{"formula": "monoclinic (P21/c) HfO2 with N on 1.56% of the anion sites and H on 1.56% of the anion sites", "case": "stress-free, Hf32O62NH cell", "xc": "r2SCAN", "εr^S (static, mean)": 17.6, "smallest principal value of εr^S (static)": 14.8, "intermediate principal value of the clamped static dielectric tensor": 18.3, "largest principal static dielectric constant at fixed strain": 19.6}
{"formula": "pristine β-Si3N4(10-10)", "case": "surface N atom (bonded to 3 Si; 2.0 Å below the adsorbate-free surface's top heavy atom; N-Si 1.74 to 1.76 Å) beside intact adsorbed Hf(NMe2)4, θ = 0.76 nm⁻²", "xc": "r2SCAN on r2SCAN+rVV10 geometries", "remark": "at best metastable, as a reacted form is lower; a bond of the surface opens", "Q_Bader of N (ground state) [e]": -2.31, "Bader atomic charge q(N) in the core-hole final state, hole charge counted [e]": -1.74}
{"formula": "N2O(a) → NO(a) + N(a) on the Rh(111) surface with a preadsorbed oxygen density of 9.9 atoms/nm²", "case": "surface cell area 1.01 nm²", "xc": "optB88-vdW//rev-vdW-DF2", "remark": "the same calculation in rev-vdW-DF2 missed its lab check on clean surfaces' barriers; the layer rearranges into a higher form than its reference, and a lower one may exist; the barrier may be far too high, as the path may not begin at the reactant's lowest pose; the search may have missed a lower arrangement of the layer; the saddle is mainly another motion than the bond's breaking", "reverse activation energy relative to the separately adsorbed products [eV]": 1.08}
{"formula": "aqueous hydrolysis of the Si-O bond of Si(OH)3-OSi(NH2)3 (SiON cluster model) assisted by H3PO4", "case": "plus 3 explicit H2O, etchant conc. 1 M, proceeding associatively", "xc": "PBE0-D3(BJ)/SMD//B3LYP-D4", "remark": "this method missed its lab check; in ωB97M-V/SMD it lies below a neighboring minimum, so is no barrier from that side", "free energy at 25 °C of the second activated complex (2 hydrogen transfers) relative to the sum of the individual reactant free energies [kJ/mol]": 56.0, "Gibbs free energy change from the isolated reactants to transition state 3 (silicon–oxygen bond scission) at 25 °C [kJ/mol]": 57.2}
{"formula": "an intermediate of the gas-phase abstraction MoO2Cl2 + GeH3 → MoO2Cl + GeH3Cl", "case": "doublet, with both the old and the new bonds", "xc": "ωB97X-D3(BJ)", "scissile Mo–Cl bond distance [angstrom]": 2.48, "Mayer bond order of the Mo–Cl bond broken in the reaction": 0.47, "germanium–chlorine distance for the bond that the reaction forms [angstrom]": 2.25, "Mayer bond order of the Ge–Cl bond formed in the reaction": 0.73}
{"formula": "gaseous GaClBr", "case": "name: bromochlorogallium", "xc": "binary-encounter-Bethe (BEB) theory on G0W0 levels//ωB97X-D3(BJ)", "remark": "not checked against measurements", "electron-impact TICS at 10 eV [Å²]": 0.0824, "electron-impact TICS at 12 eV [Å²]": 0.488, "electron-impact TICS at 15 eV [Å²]": 2.27, "electron-impact TICS at 20 eV [Å²]": 5.02, "electron-impact TICS at 30 eV [Å²]": 8.21, "electron-impact TICS at 50 eV [Å²]": 10.4}
{"formula": "Zn2SiO4 with an amorphous structure", "case": "reaction Si-O + HCl → Si-Cl + H-O of one molecule with one Si-O bond, for a representative 1.61 Å bond between the Si under attack (bound to 4 O) and the leaving-group O (bound to 1 Si and 2 Zn, at 108° and 143° to the bond)", "xc": "PBE0-D3(BJ) on r2SCAN+rVV10 geometries", "remark": "a learned potential made the glass; the molecule falls apart with no barrier; the attacked bond doesn't fully break", "calculated zone-center band gap of the reacted supercell [eV]": 4.84}
{"formula": "4H-SiC", "case": "complex formed by substitutional Ga on the Si site and a C-site vacancy, energetically preferred configuration in each charge state", "xc": "DD-r2SCAN", "remark": "not checked against measurements", "V_rel (q = 0) [Å³]": 2.0, "biaxial strain coefficient of the formation energy, (001) plane, tensile strain positive, charge state q = 0 [meV/%]": 57, "minimum ∂E_form/∂ε over orientations, uniaxial tension along [100] with lateral relaxation, charge state 0 [meV/%]": 13, "strain sensitivity of the defect formation energy under [100] uniaxial tensile stress, signed maximum over orientations (q = 0) [meV/%]": 41}
{"formula": "ordered Hf0.5Zr0.5O2", "sg": "Pc", "case": "complex formed by substitutional Ta on the Hf site and an interstitial H atom, net spin moment: 1 μB for charge -1, 0 μB for charge -2, metastable defect configuration for charge -2", "xc": "DD-r2SCAN", "remark": "a lower electronic state was found; the host also self-traps holes; such values missed their lab check", "0 K emission peak width (FWHM) for capture of a VBM hole by the -2 charge state [eV]": 0.49}
{"formula": "α-cristobalite SiO2(101) with 4.9 single silanols per nm²", "case": "reaction O-GaMe2* + Me2NNH2 → O-GaMe(NHNMe2)* + CH4 (co-reactant's ligand exchange; following O-H* + GaMe3 → O-GaMe2* + CH4; the grafted Ga is bonded to one O and one OH of the surface), 1.63 nm² cell", "xc": "transition-state theory on RPBE//r2SCAN+rVV10", "remark": "r2SCAN+rVV10 missed its lab check on barriers", "log10 of the first-order rate constant in s⁻¹ for barrier crossing from the adsorbed state at 100 °C": -4.5, "log10 of the first-order rate constant in s⁻¹ for barrier crossing from the adsorbed state at 200 °C": -1.1, "log10 of the first-order rate constant in s⁻¹ for barrier crossing from the adsorbed state at 300 °C": 1.1, "log10 of the first-order rate constant in s⁻¹ for barrier crossing from the adsorbed state at 400 °C": 2.7}
{"formula": "amorphous In-Zn oxide (In:Zn = 1:5)", "case": "O atom (bonded to 1 In and 3 Zn; 3.89 Å from the defect) at interstitial H (charge -1; as H on metal; nearest metals Zn at 1.7 Å, Zn at 1.7 Å, Zn at 2.9 Å, Zn at 3.1 Å and Zn at 3.2 Å)", "xc": "HSE06 on r2SCAN geometries", "remark": "such values missed their lab check; a learned potential made the glass; usually not the lowest form at this charge", "¹⁷O NMR quadrupolar coupling parameter C_Q [MHz]": 2.51}
{"formula": "cubic diamond (C)", "case": "complex formed by a substitutional B atom and an interstitial H atom, total magnetic moment 0 μB for q = 0 and 1 μB for q = -1", "xc": "HISS", "remark": "the pair isn't bound at some charges; such values missed their lab check", "vertical defect-to-conduction-band transition energy, initial charge -1 [eV]": 3.13, "vertical transition energy for radiative hole capture, initial charge state -1 [eV]": 2.89}
{"formula": "SiCl4 on Ni/Si-terminated NiSi(111) with 7.8 preadsorbed Ni atoms/nm²", "case": "surface cell area 1.16 nm²", "xc": "rev-vdW-DF2", "remark": "this method missed its lab check on clean surfaces", "adsorption energy E_ads (negative = bound) [eV]": -0.87}
{"formula": "aqueous conversion of [Cu(C5H8NO2)(H2O)4]⁺ (octahedral, doublet, ligand bound by 1 amine N and 1 carboxyl O) to [Cu(C5H8NO2)(H2O)3]⁺ (square pyramidal, doublet, ligand bound by 1 amine N and 1 carboxyl O)", "case": "balanced by liquid water; ligand, in any protonation state: L-prolinate", "xc": "ωB97M-V/SMD//B3LYP-D4 with no outer waters", "remark": "not checked against measurements", "standard Gibbs energy change at 25 °C [kJ/mol]": -1.2}
{"formula": "Ru(0001) + 1/4 ML O (hcp hollows, 2×2)", "case": "band of the Si-O stretch of O bonded to three Ru and Si (mixed with the symmetric Ru-O stretch of O bonded to three Ru and Si; one mode per cell) at the reacting site after the step SiMe3(NMe2) → SiMe3* + NMe2*, cell area 1.0 nm²", "xc": "PBEsol", "remark": "the product may have lower forms", "average bond length for the stretching mode [angstrom]": 1.698}
{"formula": "Si(001)–HfSiO4 interface", "case": "Si atom (bonded to 3 O at 1.62 to 1.65 Å and 1 Si at 2.39 Å; 1.2 Å from the defect's centre; 6.1 Å into the amorphous HfSiO4 from the interface) at an O vacancy (charge 0; 5.7 Å into the amorphous HfSiO4 from the interface) in a stack", "xc": "HSE06 ΔSCF", "remark": "atoms' shifts narrowly missed their lab check; one small model of the interface; the frozen core made Si's shifts 12% too large in test molecules", "change in the same atom's Si 2p binding energy on introducing the defect [eV]": -0.57}
{"formula": "reaction Hf(N(CH3)2)3(NH2)* → Hf(HN(CH3)2)(N(CH3)2)2(NH)* on Hf/N-terminated HfN(100)", "xc": "RPBE//rev-vdW-DF2", "reaction barrier measured from the adsorbed reactant [eV]": 1.46}
{"formula": "tetragonal (P42/nmc) Hf0.75Zr0.25O2 with Sr on 6.25% of the cation sites and compensating vacancies on 3.12% of the O sites", "case": "stress-free, one quasi-random Hf23Zr7Sr2O62 cell", "xc": "HSE06 on r2SCAN+rVV10 geometries", "remark": "the same calculation in r2SCAN+rVV10 missed its lab check; the tetragonal cell is distorted, and is tetragonal only on average", "energy referenced to the polar Pca21 structure [meV per formula unit]": -18.7}
{"formula": "a-In–Ga–Zn–O with cation ratio In:Ga:Zn = 5:1:6", "case": "In atom (bonded to 6 O; 3.65 Å from the defect) at an O vacancy (charge 0; the missing O was bonded to 1 In and 2 Zn; nearest metals In at 1.3 Å, Zn at 1.7 Å, Zn at 2.7 Å, Zn at 2.8 Å and Zn at 3.2 Å)", "xc": "HSE06 on r2SCAN geometries", "remark": "such values missed their lab check, which had only other elements; a learned potential made the glass; includes a lasting rearrangement of the glass", "quadrupole coupling constant C_Q of ¹¹⁵In [MHz]": -144}
{"formula": "atomic carbon incorporated interstitially just below the Al-terminated (100) facet of NiAl", "case": "1.5 × 10¹⁴ C atoms/cm², most stable position in the 2.15–4.3 Å depth range", "xc": "rev-vdW-DF2", "vertical position of C above the clean surface's outermost atoms [angstrom]": -2.90, "C–Al nearest-neighbour distance [angstrom]": 1.89, "C–Ni nearest-neighbour distance [angstrom]": 1.95, "atoms-in-molecules (AIM) charge of carbon [e]": -1.75}
{"formula": "decomposition of surface-bound CH3CH2OH to surface-bound CH2CH2OH and H on Mo(110) with 10.7 coadsorbed CO per nm²", "case": "surface cell area 1.12 nm²", "xc": "RPBE//rev-vdW-DF2", "remark": "the barrier may be too high, as the path starts above the reactants' lowest state", "reverse activation energy relative to the separately adsorbed products [eV]": 0.97, "apparent activation energy relative to the gas-phase reactant [eV]": 2.91, "change in transition-state energy from the clean surface, with both energies relative to the gas [eV]": 2.13}
{"formula": "first intermediate in the aqueous cleavage of the Ge-Ge bond of Ge(GeH3)(OH)2-GeH3 (a cluster model of germanium) by HF2⁻", "case": "6 further explicit waters, etchant at 1 mol/L, associative path; at this point: adduct", "xc": "B3LYP-D4/C-PCM", "Ge–Ge distance to the leaving group [angstrom]": 2.438, "Ge–F distance to the incoming group [angstrom]": 2.180, "angle between the newly bound group and the leaving group at the reaction center [°]": 84}
{"formula": "rhombohedral BaTiO3", "sg": "R3m", "case": "Gd on Ti's site, with the pure elements as reservoirs", "xc": "r2SCAN with HSE06 band edges", "remark": "the guest's 4f shell is frozen; not checked against measurements", "defect formation energy at mid-gap [eV]": 1.45, "most stable charge state with the Fermi level at midgap [e]": -1}
{"formula": "a-HfO2 with OH coverage of 6.7 nm⁻²", "case": "surface Hf atom (bonded to 6 O, and to Cl of the adsorbate; 3.2 Å below the adsorbate-free surface's top heavy atom; one of 2 alike) beside reacted WCl6 (split into Cl5W (on Hf and O) and Cl (on Hf)), θ = 0.84 nm⁻²", "xc": "PBEsol ΔSCF on r2SCAN+rVV10 geometries", "remark": "its lab check passed, but had no case like this; one small patch, and a learned potential made the glass; its calibration, in a metal, may not carry over; other products may be lower; less sure for a transition metal in a compound", "Hf 4f7/2 BE (vs. E_vac of the adsorbate-free surface, one-point calibration to experiment) [eV]": 20.81}
{"formula": "Zn2SnO4 (P4122) doped with 1.5×10^21 cm^-3 Ti on Zn sites (6.25% substitution)", "case": "periodic neutral impurity centers of point group 2, first coordination shell of 6 O, pristine r2SCAN lattice vectors, non-SOC calculation", "xc": "TASK on r2SCAN geometries", "remark": "the same calculation in HSE06 missed its lab check", "calculated energy gap change due to doping, between the band edges of host character [eV]": 0.047}
{"formula": "reactant complex of the gas-phase silylation Sc(N(CH3)2)3 + SiH4 → Sc(N(CH3)2)2(SiH3) + HN(CH3)2", "case": "singlet spin state", "xc": "ωB97X-D3(BJ)", "hydrogen–nitrogen distance for the bond that the reaction forms [angstrom]": 2.67, "Mayer bond order of the H–N bond formed in the reaction": 0.00}
{"formula": "a-Ga-Zn-O (cation ratio Ga:Zn = 1:1)", "case": "Zn atom (bonded to 4 O; 3.25 Å from the defect) at an O vacancy holding two H (charge 0; as two H on metals; the missing O was bonded to 1 Ga and 2 Zn; nearest metals Ga at 1.8 Å, Zn at 2.0 Å, Zn at 2.1 Å, Zn at 2.8 Å and Zn at 3.7 Å)", "xc": "HSE06 on r2SCAN geometries", "remark": "such values missed their lab check; a learned potential made the glass", "nuclear quadrupole coupling constant C_Q of ⁶⁷Zn [MHz]": -24.6}
{"formula": "clean Cu2O(111) surface", "case": "I atom (bonded to Cu of the surface) of reacted SiH2I2 (split into H2ISi (on Cu and O) and I (on Cu)), θ = 0.81 nm⁻²", "xc": "HSE06 ΔSCF on r2SCAN+rVV10 geometries", "remark": "not checked against measurements; another termination may be more stable; the surface is metastable, as it has a lower form; includes a rearrangement of the slab; other products may be lower", "I 3d5/2 core-electron binding energy shift (ΔCEBE) relative to I bound to Si in an isolated SiH2I2 molecule [eV]": -2.30}
{"formula": "hydroxylated (0001) surface of α-Al2O3 with a bridging OH density of 15.3 nm⁻²", "case": "O atom (in a molecule with no bond to the surface; bonded to H and C; accepting 2 H bonds from O, donating an H bond to O) of intact adsorbed BuOH, θ = 0.73 nm⁻²", "xc": "PBEsol ΔSCF on r2SCAN+rVV10 geometries", "O 1s BE (vs. E_vac of the adsorbate-free surface, one-point calibration to experiment) [eV]": 536.75, "XPS chemical shift of O 1s from the substrate component [eV]": 2.41}
{"formula": "N replacing O, plus added F, near the interface of an amorphous Al2O3 layer on amorphous InGaZnO4", "case": "0.2 Å from interface 1 on the amorphous InGaZnO4 side", "xc": "HISS", "remark": "one site in one model; a metastable level in HSE06; the glass itself may hold the carrier; includes a wider rearrangement of the stack; an unsure charge correction; its depth differs with its charge; the same calculation in HSE06 missed its lab check", "(+5/+4) charge transition level above the VBM of amorphous InGaZnO4 [eV]": 0.64}
{"formula": "gaseous SnCp(OH)", "case": "name: (cyclopentadienyl)(hydroxo)tin", "xc": "G0W0@ωB97X-D3(BJ)//ωB97X-D3(BJ)", "remark": "not checked against measurements", "binding energy of occupied level 8 counted down from the HOMO, degenerate levels counted once [eV]": 14.2, "binding energy of occupied level 9 counted down from the HOMO, degenerate levels counted once [eV]": 16.2, "binding energy of occupied level 10 counted down from the HOMO, degenerate levels counted once [eV]": 17.3, "binding energy of occupied level 11 counted down from the HOMO, degenerate levels counted once [eV]": 17.9, "binding energy of occupied level 12 counted down from the HOMO, degenerate levels counted once [eV]": 22.3, "binding energy of occupied level 13 counted down from the HOMO, degenerate levels counted once [eV]": 26.7}
{"formula": "hexagonal La2O3", "case": "substitutional Ni on the La site, net spin moment: 2 μB for charge -1, 1 μB for charge -2, metastable defect configuration for charge -2", "xc": "r2SCAN", "remark": "it has rearranged away from the named sites; the host also self-traps holes; such energies were too low in their lab check", "vertical transition energy for radiative hole capture, initial charge state -2 [eV]": 1.55, "vertical excitation energy from the VBM to the defect level, initial charge state -1 [eV]": 4.20}